Simulation summary

intermetallic VIr<sub>2</sub>Co [P4/mmm, No. 123] / r2SCAN / density of states within about 0.4 eV of the Fermi level 0.620 states/eV per atom
intermetallic MgPd<sub>2</sub>Cu [P4/mmm, No. 123], neutral Pd-on-Mg antisite, 32-atom cell / PBEsol / density of states within about 0.4 eV of the Fermi level 0.322 states/eV per atom